Calculated properties

HISS predicts that Zn replacing Hf near the interface of an amorphous HfO2 layer on amorphous InGaZn4O7 (site in the amorphous HfO2 film, 1.7 Å off interface 1, CN = 7 (O)) (remark: one site in one model; includes a wider rearrangement of the stack; the same calculation in HSE06 missed its lab check) has a (-1/-2) charge transition level above the VBM of amorphous InGaZn4O7 of 1.28 eV.